When Ni at the Σ5 symmetric tilt grain boundary on the (310) plane with [001] tilt axis in fcc Rh (preferred segregation site, areal solute density 1/0.91 nm⁻²) is calculated with r2SCAN meta-GGA, the distance from the Ni solute to the nearest Rh atom is 2.41 Å, the Bader charge of the Ni solute is 0.21 e, the local magnetic moment of the Ni solute from Hirshfeld analysis is 0.66 Bohr magnetons and the Voronoi cell volume of the Ni solute is 13.6 Å³.